PBEsol run on LiSe8 (Cm, no. 8) finished: density of states within about 0.2 eV of the Fermi energy = 0.351 states/eV per atom
r²SCAN run on NiAg2CuSn2 (Immm, no. 71) finished: density of states within about 0.2 eV of the Fermi energy = 0.424 states/eV per atom